r²SCAN ΔSCF on r²SCAN+rVV10 geometries gives a surface W atom (bonded to 10 W, and to O of the adsorbate; 0.1 Å above the adsorbate-free surface's top heavy atom; one of 4 alike) beside reacted BuPO3H2 (split into C4H10O2P (on W) and OH (on W)) on pristine tungsten (110) substrate (adsorbed at a surface density of 0.67 × 10¹⁴ per cm²) (remark: its lab check passed, but had no case like this; other products may be lower) a binding energy of the W 4f7/2 photoemission line (zero at the Fermi level, calibrated using one measured line) of 31.37 eV, a XPS chemical shift of W 4f7/2 from the substrate component of -0.02 eV, an initial-state part of BE(W 4f7/2) − BE(substrate W 4f7/2) of 0.16 eV and a final-state contribution to the W 4f7/2 core-level shift relative to the substrate peak of -0.18 eV.